First-principles data

crystal	space group	system	functional	⁶⁹Ga quadrupole coupling constant [MHz]	net spin within the atom's Voronoi cell [electrons]
wurtzite GaN	#186	Fe-Sn pair (Fe(Ga)–Sn(Ga)), charge +1, spin 5/2, about Cs symmetry, nucleus: Ga with 4 N at 1.95 Å, 3.18 Å from the atom with the most spin	PBEsol on HSE06 geometries	2.80	0.015
monoclinic Ga2O3	-	Be-Ti pair (Be(Ga)–Ti(Ga)), charge +1, spin 1/2, on the Ga site with 4 O at a mean 1.84 Å and the Ga site with 6 O at a mean 2.00 Å, about Cs symmetry, nucleus: Ga with 6 O at 1.91 to 2.10 Å, 2.1 Å from the atom with the most spin, mean of 2 alike	r²SCAN on HSE06 geometries	18.8	-0.007